DFT results

Calculations on an atomically thin sheet of YInSe3 (space group R3m) (1 layer) with LDA (remark: doubtful) yield an ionization potential of 4.88 eV.
With MS1, we obtain for the (010) surface of silver antimony sulfide (space group P2/c) (11.4 Å film) an ionization potential of 4.60 eV.
Calculations on the (100) surface of Cs2PdTe2 (space group Immm) (4.1 Å film) with HSE06 yield an ionization potential of 3.89 eV.
Calculations on the (010) surface of alumina (space group P21/c) (6.0 Å film) with HSE12s yield an ionization potential of 9.00 eV.
Calculations on the (100) surface of Cs2OsCl5Br (space group I4mm) (10.9 Å film) with r²SCAN yield an ionization potential of 5.42 eV.
With HSE06, we obtain for the (001) surface of Cs4RuO4 (space group I4/m) (11.8 Å film) (remark: not the ground state) an ionization potential of 2.85 eV.
With r2SCAN+D3(BJ), we obtain for the (100) surface of CdHgZnS3 (space group P21) (6.0 Å film) an ionization potential of 6.05 eV.
With PBEsol, we obtain for the (11-20) surface of CsAcS2 (space group R-3m) (8.9 Å film) an ionization potential of 4.11 eV.
With LDA, we obtain for the (100) surface of IrAsTe (space group P21/c) (12.4 Å film) an ionization potential of 4.96 eV.
Calculations on the (001) surface of CaCoF4 (space group I41/a) (5.5 Å film) with r2SCAN+rVV10 yield an ionization potential of 5.71 eV.
Calculations on an atomically thin sheet of ThSe2Cl2 (space group C2/m) (2 layers) with rVV10 yield an ionization potential of 5.92 eV.
Calculations on the (10-10) surface of CdZn2Se3 (space group P31m) (6.1 Å film) with r²SCAN yield an ionization potential of 6.00 eV.
Calculations on the (010) surface of In2AlBSb4 (space group Cm) (8.6 Å film) with HSE06 yield an ionization potential of 5.02 eV.
Calculations on the (010) surface of ordered In0.25Al0.75P (space group Cm) (3.9 Å film) with mBEEF yield an ionization potential of 6.31 eV.
With HSE06, we obtain for the (100) surface of Ag2CdSiTe4 (space group I-42m) (9.4 Å film) an ionization potential of 5.65 eV.
With LDA, we obtain for the (010) surface of KAuSe (space group Cmcm) (12.2 Å film) an ionization potential of 4.46 eV.